Crystal & Theory & Remark & Thermochemical threshold energy at 0 K [eV] \\
\hline
electron-induced heterolytic cleavage ZrH$_{2}$F$_{2}$ → ZrHF$_{2}$⁺ + H⁻ in the gas phase & r2SCAN-D4//ωB97X-D3(BJ) & not checked against measurements & 10.06 \\
the gas-phase ion-pair formation e⁻ + GeCl(NH2)3 → Ge(NH2)3⁺ + Cl⁻ + e⁻ & PBE0-D3(BJ)//ωB97X-D3(BJ) & not checked against measurements & 6.76 \\
gas-phase dissociative electron attachment e⁻ + Mo(O)MeCl → Mo(O)Me + Cl⁻ & CCSD(T)//ωB97X-D3(BJ) & not checked against measurements; some of this molecule's thresholds have a large triples correction & 1.13 \\
polar dissociation of an isolated Pd(CO)$_{2}$ molecule to Pd(CO)⁻ and CO⁺ by electron impact & CCSD(T)//ωB97X-D3(BJ) & not checked against measurements & 14.85 \\
the gas-phase dissociative electron attachment e⁻ + BMe(NMe2)2 → B(NMe2)2⁻ + CH3 & B2GP-PLYP-D3(BJ)//ωB97X-D3(BJ) & not checked against measurements & 4.34 \\
formation of the SiCl$_{2}$⁺/CF$_{3}$⁻ ion pair in electron collisions with free Si(CF$_{3}$)Cl$_{2}$ molecules & PBE0-D3(BJ)//ωB97X-D3(BJ) & not checked against measurements & 9.70 \\
dissociative ionization of gas-phase CHClI by electron impact to give CHCl⁺ + I + 2e⁻ & ωB97M-V//ωB97X-D3(BJ) & not checked against measurements & 11.39 \\
PF$_{3}$⁻ formation from Pt(CO)$_{2}$(PF$_{3}$) by gas-phase DEA with loss of neutral Pt(CO)$_{2}$ & ωB97M-V//ωB97X-D3(BJ) & not checked against measurements & 1.42 \\
electron-induced heterolytic cleavage Se(CF$_{3}$)Cl → Se(CF$_{3}$)⁺ + Cl⁻ in the gas phase & r2SCAN-D4//ωB97X-D3(BJ) & not checked against measurements & 8.94 \\
the gas-phase dissociative electron attachment e⁻ + GeH2Cl2 → GeHCl2 + H⁻ & r2SCAN-D4//ωB97X-D3(BJ) & not checked against measurements & 2.58 \\
gas-phase DEA channel Cu(CO) + e⁻ → Cu⁻ + CO & r2SCAN-D4//ωB97X-D3(BJ) & not checked against measurements & -0.30 \\
gas-phase dissociative ionization e⁻ + SiH3(CH2Ph) → SiH3⁺ + CH2Ph + 2 e⁻ & CCSD(T)//ωB97X-D3(BJ) & not checked against measurements & 11.31 \\